Simulation summary

formula & symmetry & functional & remark & result \\
\hline
monoclinic SrMo$_2$O$_4$(AsO$_4$)$_2$ & P2$_1$/c, no. 14 & r²SCAN & - & highest phonon frequency ω$_{max}$ 1001 cm-1; first moment of the normalized phonon density of states 405 cm-1; Debye temperature from the mean phonon frequency 777 K; largest phonon DOS gap 223 cm-1; zero-point energy correction 75.3 meV/atom; specific heat capacity at constant volume c$_V$ (T = 298 K) 0.491 J/g·K \\
tetragonal CdBeO$_2$ & I$\bar{4}$2d, no. 122 & r²SCAN & - & highest phonon frequency ω$_{max}$ 858 cm-1; maximum ω$_{LO}$(Γ) 858 cm-1; first moment of the normalized phonon density of states 422 cm-1; Debye temperature from the mean phonon frequency 809 K; largest phonon DOS gap 0 cm-1; zero-point energy correction 78.4 meV/atom \\
tetragonal CaCuTeF & P4/nmm, no. 129 & r²SCAN & - & highest phonon frequency ω$_{max}$ 398 cm-1; maximum ω$_{LO}$(Γ) 398 cm-1; first moment of the normalized phonon density of states 155 cm-1; Debye temperature from the mean phonon frequency 297 K; largest phonon DOS gap 0 cm-1; zero-point energy correction 28.7 meV/atom \\
orthorhombic HoCuS$_2$ & Pnma, no. 62 & r²SCAN & - & highest phonon frequency ω$_{max}$ 371 cm-1; maximum ω$_{LO}$(Γ) 371 cm-1; first moment of the normalized phonon density of states 176 cm-1; Debye temperature from the mean phonon frequency 338 K; largest phonon DOS gap 43 cm-1; zero-point energy correction 32.8 meV/atom \\
monoclinic gold monosulfide (AuS) & C2/m, no. 12 & r2SCAN+rVV10 & may be too low, without LO-TO splitting & highest phonon frequency ω$_{max}$ 349 cm-1 \\
monoclinic calcium pyroniobate (Ca$_2$Nb$_2$O$_7$) & C2/m, no. 12 & r²SCAN & - & highest phonon frequency ω$_{max}$ 931 cm-1; maximum ω$_{LO}$(Γ) 929 cm-1; first moment of the normalized phonon density of states 358 cm-1; Debye temperature from the mean phonon frequency 687 K; largest phonon DOS gap 148 cm-1; zero-point energy correction 66.6 meV/atom \\
rhombohedral Zn$_3$FeCr$_8$S$_{16}$ & R3m, no. 160 & r²SCAN & - & highest phonon frequency ω$_{max}$ 399 cm-1; first moment of the normalized phonon density of states 249 cm-1; Debye temperature from the mean phonon frequency 477 K; largest phonon DOS gap 0 cm-1; zero-point energy correction 46.2 meV/atom; specific heat capacity at constant volume c$_V$ (T = 298 K) 0.519 J/g·K \\
tetragonal MoNi$_4$ & I4/m, no. 87 & r²SCAN & - & highest phonon frequency ω$_{max}$ 284 cm-1; first moment of the normalized phonon density of states 201 cm-1; Debye temperature from the mean phonon frequency 386 K; largest phonon DOS gap 0 cm-1; zero-point energy correction 37.4 meV/atom; specific heat capacity at constant volume c$_V$ (T = 298 K) 0.347 J/g·K \\
monoclinic aluminum tantalate (AlTaO$_4$) & C2/m, no. 12 & r²SCAN & - & highest phonon frequency ω$_{max}$ 1054 cm-1; maximum ω$_{LO}$(Γ) 1054 cm-1; first moment of the normalized phonon density of states 432 cm-1; Debye temperature from the mean phonon frequency 829 K; largest phonon DOS gap 13 cm-1; zero-point energy correction 80.4 meV/atom \\
Ni3PdO6 & R3 & r2SCAN+U & may be too low, without LO-TO splitting & highest phonon frequency ω$_{max}$ 632 cm-1 \\
orthorhombic Sc$_3$O$_2$F$_5$ & Pnma, no. 62 & r²SCAN & - & highest phonon frequency ω$_{max}$ 699 cm-1; maximum ω$_{LO}$(Γ) 699 cm-1; first moment of the normalized phonon density of states 334 cm-1; Debye temperature from the mean phonon frequency 640 K; largest phonon DOS gap 10 cm-1; zero-point energy correction 62.1 meV/atom \\
triclinic NaNd(SO$_4$)$_2$ & P$\bar{1}$, no. 2 & r²SCAN & - & highest phonon frequency ω$_{max}$ 1248 cm-1; maximum ω$_{LO}$(Γ) 1248 cm-1; first moment of the normalized phonon density of states 479 cm-1; Debye temperature from the mean phonon frequency 918 K; largest phonon DOS gap 303 cm-1; zero-point energy correction 89.0 meV/atom \\
orthorhombic ordered Mg$_{0.5}$Zn$_{0.5}$S & Pmc2$_1$, no. 26 & r²SCAN & - & highest phonon frequency ω$_{max}$ 413 cm-1; maximum ω$_{LO}$(Γ) 413 cm-1; first moment of the normalized phonon density of states 230 cm-1; Debye temperature from the mean phonon frequency 441 K; largest phonon DOS gap 9 cm-1; zero-point energy correction 42.8 meV/atom \\
orthorhombic TlAgTe & Pnma, no. 62 & r2SCAN+rVV10 & - & highest phonon frequency ω$_{max}$ 141 cm-1; first moment of the normalized phonon density of states 66 cm-1; Debye temperature from the mean phonon frequency 127 K; largest phonon DOS gap 12 cm-1; zero-point energy correction 12.4 meV/atom; specific heat capacity at constant volume c$_V$ (T = 298 K) 0.168 J/g·K \\
Ag2CdGeTe2Se2 & C2 & r2SCAN+rVV10 & - & highest phonon frequency ω$_{max}$ 269 cm-1; maximum ω$_{LO}$(Γ) 269 cm-1; first moment of the normalized phonon density of states 117 cm-1; Debye temperature from the mean phonon frequency 225 K; largest phonon DOS gap 39 cm-1; zero-point energy correction 21.8 meV/atom \\
BaAl2SnS6 & C2/c & r2SCAN+rVV10 & - & highest phonon frequency ω$_{max}$ 509 cm-1; maximum ω$_{LO}$(Γ) 509 cm-1; first moment of the normalized phonon density of states 231 cm-1; Debye temperature from the mean phonon frequency 443 K; largest phonon DOS gap 36 cm-1; zero-point energy correction 42.9 meV/atom \\